First-principles data

LiVPO4 (space group Cmcm)
functional: r2SCAN+U
one-dimensional rms displacement of Li atoms at 298 K: 0.120 Å
one-dimensional rms displacement of V atoms at 298 K: 0.065 Å
one-dimensional rms displacement of P atoms at 298 K: 0.061 Å
one-dimensional rms displacement of O atoms at 298 K: 0.079 Å

hexagonal cadmium(II) selenide
functional: r2SCAN+rVV10
one-dimensional rms displacement of Cd atoms at 298 K: 0.150 Å
one-dimensional rms displacement of Se atoms at 298 K: 0.131 Å